DFT results

Crystal & Space group & System & Method & Calculated band gap [eV] \\
\hline
LaCuAuAg & No. 160 & - & HSE03 & 0.00 \\
Zr2SnS6 & C2/m & on the lattice of Zr2TiS6 & HSE06 & 1.46 \\
SnCdSeTe & No. 186 & - & HSE06 & 0.80 \\
CrS2 & P-3m1 & - & r2SCAN+SOC & 0.00 \\
BiAlF6 & No. 148 & at 12 GPa & HSE06 & 6.85 \\
Be2Zn3S2Se3 & No. 160 & - & r2SCAN50 & 5.69 \\
HgMgZnS3 & No. 8 & - & RS-DDH & 2.19 \\
MgTlO6I & No. 149 & - & HSE06 & 2.03 \\
ZrV5C6 & No. 123 & lattice fixed to that of ZrTi5C6 & WC & 0.00 \\
Ti3WCN3 & No. 123 & - & HSE06 & 0.00 \\
RbLiCd3O4 & Cm & -0.5% uniaxial strain along [010] & GW (G0W0 from HSE06) & 2.34 \\
Ca3S2Se & P-3m1 & -2.4% biaxial strain in the (10-10) plane & r2SCAN+D4 & 2.43 \\